Computed values

At the r2SCAN+SOC level, Ag2CdSiTeSe3 (space group #8) shows a spin splitting ΔE_VB of 27 meV, a CB spin splitting of 0.00 meV and a conduction band spin splitting parameter α_c of 0.34 eV Å.
According to DFT-r2SCAN, Ca2Au3Al (space group #8) has a Ca 3d PDOS at E_F (states/eV/Ca atom) of 0.38, an Au 5d PDOS at E_F (states/eV/Au atom) of 0.076 and an Al 3p PDOS at E_F (states/eV/Al atom) of 0.98.
At the DFT-r2SCAN level, Ca2Cu3P4 (space group #72) shows a C44 of 69.2 GPa, a C55 of 69.9 GPa and a C66 of 59.7 GPa.
At the r2SCAN+U level, Ba3Mn2PtO9 (space group R-3m) shows a V/N of 13 Å³/atom.
According to DFT-r2SCAN, Ni12ZnSn3 (space group #123) has a shortest Ni–Ni distance of 2.48 Å, a closest Ni–Zn contact distance of 2.48 Å and a closest Ni–Sn contact distance of 2.59 Å.
At the DFT-r2SCAN level, Ti4Ta2Nb2W (space group #2) (remark: metallic, and in good metals electrons carry most of the heat) shows a Pugh's ratio B/G of 3.30, a P-wave velocity V_P of 4.73 km s⁻¹, a speed of sound (transverse waves) of 2.20 km s⁻¹, an average speed of sound of 2.48 km s⁻¹, a Debye temperature θ_D of 285 K and a κ_min of 0.76 W/(m K).
At the DFT-r2SCAN level, Zr8Fe2Ni (space group #12) shows a number of electrons per f.u. not assigned to any atom of 0.04.
According to DFT-r2SCAN, Y3Mg3Pd2Ag (space group #189) has a hyperbolic window width of 0.00 eV and an average interband contribution to Im(ε) in the 800–2500 nm range of 42.